First-principles data

Crystal; Symmetry; System; Theory; Remark; Result
Cu3Au-type PtCu3; -; Pt-site Fe (Fe_Pt), dopant: Fe, 25%; r2SCAN-L; -; "DOS within ~0.4 eV of EF 0.522 states/eV per atom; electron spin polarization in an energy window around EF -40.20 %; total magnetic moment per cell 3.162 μ_B; largest on-site spin moment 2.944 μ_B"
rock-salt InP; -; In-site Hf (Hf_In), dopant: Hf, 12.5%; r2SCAN+rVV10; -; DOS within ~0.4 eV of EF 0.330 states/eV per atom
Y2Zn2In; #127; Y-site La (La_Y), 1/12 substitution; DFT (PBEsol); -; DOS within ~0.4 eV of EF 0.766 states/eV per atom
Al4N2PAs; #156; neutral N vacancy (V_N) (site 2 of 2), 32-atom supercell; PBEsol+D3(BJ)+SOC; -; DOS within ~0.4 eV of EF 0.138 states/eV per atom
Hf2Ag5Au3; Amm2; -; SOGGA; -; "DOS within ~0.4 eV of EF 0.475 states/eV per atom; ΔH_mix relative to HfAu4 (I4/mmm) and HfAg4 (I4/mmm) 0.226 meV per atom"
BaSrNiBiO6; #119; -; DFT (PBEsol); -; "DOS within ~0.4 eV of EF 0.578 states/eV per atom; ΔH_mix relative to Ba2NiBiO6 (Fm-3m) and Sr2NiBiO6 (Fm-3m) 4.723 meV per atom"
Mg3Pd2AuGa3; #189; neutral Au antisite on the Ga site (Au_Ga), 27-atom supercell; DFT (PBEsol); -; DOS within ~0.4 eV of EF 0.333 states/eV per atom
Ba2IrAgC; #123; neutral Ir antisite on the Ag site (Ir_Ag), 30-atom supercell; r2SCAN+rVV10; -; DOS within ~0.4 eV of EF 0.364 states/eV per atom
Ca4Cu3Al; Pmm2; Pt substituting for Cu (site 1 of 3), 1 in 12; HSE06 hybrid DFT; -; DOS within ~0.4 eV of EF 0.525 states/eV per atom
CaAu6Zn6; P6/mmm; -; SG4; -; DOS within ~0.4 eV of EF 0.330 states/eV per atom
Ca3Pt2Ga4; #12; Pt-site Co (Co_Pt), 1/6 substitution; r2SCAN meta-GGA; -; DOS within ~0.4 eV of EF 0.506 states/eV per atom
WSnS2Se2; -; Te substituting for Se (2-fold site) in a sheet, 12.5% Te; r2SCAN meta-GGA; doubtful; DOS within ~0.4 eV of EF 0.344 states/eV per atom
WTiMo2Te8; #187; -; rVV10; -; DOS within ~0.4 eV of EF 0.314 states/eV per atom
Zr2Pd9Zn; P4/mmm; -; r2SCAN+SOC; -; DOS within ~0.4 eV of EF 0.461 states/eV per atom
La8SiBi5; #82; neutral La vacancy (V_La) (8-fold site), 28-atom supercell; r2SCAN meta-GGA; -; DOS within ~0.4 eV of EF 0.812 states/eV per atom
Sr2CaIr; Pnma; -; r2SCAN meta-GGA; -; DOS within ~0.4 eV of EF 0.531 states/eV per atom
Sr2Zn4AlSn3; #21; -; HSEsol; -; DOS within ~0.4 eV of EF 0.186 states/eV per atom
LaCo3CuC; #191; C-site B (B_C), 1/6 substitution; HSE06 hybrid DFT; -; DOS within ~0.4 eV of EF 0.356 states/eV per atom
HfTi5C3N3; #99; neutral N vacancy (V_N) (site 2 of 3), 48-atom supercell; DFT (PBEsol); -; DOS within ~0.4 eV of EF 0.311 states/eV per atom
Cu7BiO12; Im-3; neutral Cu vacancy (6-fold site), 40-atom cell; r2SCAN meta-GGA; -; DOS within ~0.4 eV of EF 0.459 states/eV per atom
HfZrCN; #119; -; AM05; -; DOS within ~0.4 eV of EF 0.239 states/eV per atom
CaAg2SnGe; Cmcm; -; DFT (PBEsol); -; "DOS within ~0.4 eV of EF 0.337 states/eV per atom; ΔH_mix relative to CaAg2Ge2 (I4/mmm) and CaAg2Sn2 (I4/mmm) 8.779 meV per atom"
α-Ta2C; P-3m1; Ce substituting for Ta, 1 in 18; r2SCAN meta-GGA; -; DOS within ~0.4 eV of EF 0.377 states/eV per atom
Hf2TiNbSi8; #21; Hf-site Sc (Sc_Hf), 1/8 substitution; DFT (PBEsol); -; DOS within ~0.4 eV of EF 0.284 states/eV per atom